Calculated properties

compound	case	functional	remark	²⁵Mg A-tensor eigenvalue closest to zero [MHz]	²⁵Mg A-tensor eigenvalue ranked second by absolute value [MHz]	magnesium-25 hyperfine interaction along the principal axis of strongest coupling [MHz]
rock-salt MgO	N_O–V_Mg pair, charge +1, spin 1, about Cs symmetry, nucleus: Mg with 6 O at 2.03 to 2.26 Å, 2.81 Å from the atom with the most spin, mean of 2 alike	hybrid DFT (HSE06)	the isotropic part lacks core polarization	-0.82	-0.87	-1.68